First-principles data

Task: estimate the r2SCAN result for LaScMgSn2 [No. 119].
Answer: elastic constant (C11) 102 GPa, elastic constant (C12) 36.4 GPa, elastic constant (C13) 39.9 GPa, elastic constant (C33) 106 GPa, elastic constant (C44) 31.1 GPa and elastic constant (C66) 44.0 GPa

Task: estimate the r2SCAN shifted to the HSE06 gap result for manganese(II) dicyanamide [No. 136].
Answer: refractive index at long wavelengths 1.64, electronic permittivity 2.70, refractive index at 589 nm 1.67, birefringence at long wavelengths 0.461, birefringence at 589 nm 0.488 and Abbe number 37

Q: What does HSE06 give for ScAlCO [No. 186]?
A: The calculated band gap is 2.17 eV.

Task: estimate the r2SCAN shifted to the HSE06 gap + spin-orbit coupling result for RbPaGeO5 [No. 15].
Answer: onset of direct absorption at 1 per μm 5.30 eV, calculated onset above band gap 0.40 eV, onset of direct absorption at 10 per μm 5.96 eV, direct absorption at 589 nm 0.00 per μm and efficiency of an ideal solar cell 0.5 μm thick by direct absorption 0.0 %

Task: estimate the r2SCAN result for HfZr3CN3 [No. 221].
Answer: unscreened plasma energy of free electrons 7.15 eV, lowest plasmon 2.66 eV, width of clear window above plasmon 0.00 eV, plasmonic quality −ε1/ε2 at 633 nm 3.5, sunlight absorbed by an opaque piece 24 % and daylight through a 10 nm film 75 %

Q: What does HSE06 give for C12H8N4S4Zn [No. 15]?
A: The calculated least direct gap is 3.77 eV and the calculated band gap with spin-orbit coupling is 3.75 eV.

Task: estimate the r2SCAN+U shifted to the HSE06 gap result for V7(PO4)6 [P-1].
Answer: refractive index at long wavelengths 2.05, electronic permittivity 4.21, refractive index at 589 nm 1.50, birefringence at long wavelengths 0.411, birefringence at 589 nm 0.587 and onset of direct absorption at 1 per μm 1.30 eV

Q: What does r2SCAN give for BaCu2Sn2 [P4/nmm]?
A: The states at Fermi level with spin-orbit coupling is 0.43 per eV per atom.